First-principles data

According to r2SCAN+D3(BJ), Y$_2$Sc$_3$In$_2$N$_7$ (space group R3m) (-4.5% (0001) biaxial strain) has a total energy per atom referenced to zero strain of 76.76 meV atom⁻¹ and a direction-averaged in-plane stress σ$_{ip}$ (positive for tension) of -23.37 GPa.
According to optB88-vdW, LaYCu$_2$S$_4$ (space group P$\bar{3}$m1) (+1.5% (11$\bar{2}$0) biaxial strain) has a calculated min. direct gap of 2.009 eV.
At the rVV10 level, Na$_2$MoBr$_6$ (space group R$\bar{3}$) (uniaxial strain ∥ [11$\bar{2}$0]: -4.5%) shows a net magnetization of 0.2 μB per atom.
At the HSE06+D3(BJ) level, Ti$_3$S$_2$Se$_4$ (space group P3m1) ((0001)-plane biaxial strain: +1%, cell clamped out of plane) shows a N(E) within ~0.2 eV of E$_F$ of 0.106 states/eV per atom, a total energy per atom referenced to zero strain of 2.167 meV atom⁻¹ and a direction-averaged in-plane stress σ$_{ip}$ (positive for tension) of 1.754 GPa.